## ZrCoGe (space group Pnma)
DFT-r2SCAN results
formation energy: -0.69 eV per atom

## Cu₂CrSe₄ (space group P4̄2m), two-dimensional structure, 1 ML
rev-vdW-DF2 results
formation energy: -0.15 eV per atom

## SrFeCoSi₂ (space group I4̄m2)
BEEF-vdW results
remark: doubtful: it includes the strain energy of another functional's geometry
formation energy: -0.41 eV per atom

## ZrV₂SnSe₈ (space group C2)
rMS-RPBEl results
remark: doubtful: it includes the strain energy of another functional's geometry
formation energy: -0.64 eV per atom

## In₁₀N₂As₅PSb₂ (space group Pm)
DFT-PBEsol results
formation energy: 0.03 eV per atom

## ordered Ba₀.₈Ca₀.₂Te (space group R3̄m)
PET-OMat-S (machine-learned potential) results
formation energy: -1.75 eV per atom

## OsTlOCl₄ (space group C2/m), two-dimensional structure, 1 ML
r²SCAN+rVV10 results
formation energy: -0.91 eV per atom

## RhSn4 (space group Ccce)
DFT-r2SCAN results
formation energy: -0.21 eV per atom

## cubic double perovskite Cs₂KInCl₆
optB86b-vdW results
remark: doubtful: it includes the strain energy of another functional's geometry
formation energy: -1.90 eV per atom

## RbLi₂BiCl₆ (space group R3̄)
r²SCAN+SOC results
remark: doubtful: it includes the strain energy of another functional's geometry
formation energy: -1.72 eV per atom

## Li₃Ag₆Au₂ (space group C2/m)
DFT-r2SCAN results
formation energy: -0.23 eV per atom

## Li₆Ba₄TaNbN₈ (space group C2)
PET-OMAD-S (machine-learned potential) results
formation energy: -0.92 eV per atom

## AlGa₃S₄F₄ (space group P3m1)
SCAN results
remark: doubtful: it includes the strain energy of another functional's geometry
formation energy: -1.75 eV per atom

## ordered Si₀.₅Sn₀.₅ (space group Pnnm)
MACE-MPA-0 (machine-learned potential) results
formation energy: 0.13 eV per atom

## TiVWCo₉ (space group R3m)
PET-OMat-S (machine-learned potential) results
formation energy: -0.18 eV per atom

## Rb₈SeSTe₂ (space group P2/m)
rSCAN results
remark: doubtful: it includes the strain energy of another functional's geometry
formation energy: -1.17 eV per atom